Task: estimate the DFT-LDA result for the (110) surface of Pd2Si (Fm-3m) (12.0 Å film).
Answer: work function 5.12 eV
In experiments on Pd2Si (P-62m), the work function is 5.1 eV (approximate mid-value of reported values).